Simulation summary

* HfMoGe in Pnma, r2SCAN structure, axes b < a < c: HSE06 + Boltzmann transport with a constant mean free path (remark: the same calculation in r2SCAN missed its lab check; a component's sign depends on the scattering that is assumed) ordinary RH at 295 K (H ∥ a, low-field limit, negative if electron-like) 4.70 ×10⁻¹⁰ m³/C, low-field Hall coefficient R0 for H ∥ b at T = 295 K -5.09 ×10⁻¹⁰ m³/C, RH (ordinary, B → 0, B ∥ c, T = 295 K, negative if electron-like) 4.64 ×10⁻¹⁰ m³/C, low-field ordinary Hall constant at 295 K, averaged over field directions (positive if hole-like) 1.42 ×10⁻¹⁰ m³/C
* lone tungsten adatom on suspended monolayer 1H-MoTe2 with one oxygen dopant replacing an Te atom of the upper face, where it lands from above: r2SCAN+rVV10 (remark: this method missed its lab check) atom height above the monolayer mid-plane -0.02 Å
* reaction ScI2* + H* → ScI* + HI* on the Al/Sc-terminated Al3Sc(111) surface: RPBE//rev-vdW-DF2 (remark: this method puts whole depositions too far uphill) ΔEr (each adsorbed species calculated separately) 2.48 eV
* intermediate in the gas-phase formation of TaHCl4 and BH2Cl from TaCl5 and BH3 via ligand exchange, singlet, with both the old and the new bonds: PBE0-D3(BJ)//ωB97X-D3(BJ) (remark: not checked against measurements) enthalpy relative to the separated reactants at 298 K -84.3 kJ mol⁻¹